wurtz-stannite CdLi2S4Sn (under biaxial strain of -1.5% in the (010) plane) was studied in SevenNet-0 (machine-learned potential), where its strain energy equals 2.017 meV/atom and its ⟨σ∥⟩ (tension positive) equals -0.918 GPa.